At the PBE level, Cs<sub>4</sub>Na<sub>2</sub>Se<sub>3</sub> in #63 shows a magnetization M of 0.0 μB/atom.

According to PBEsol, NiP<sub>2</sub>Ti<sub>2</sub> in #31 has an average volume per atom of 14 Å3/atom.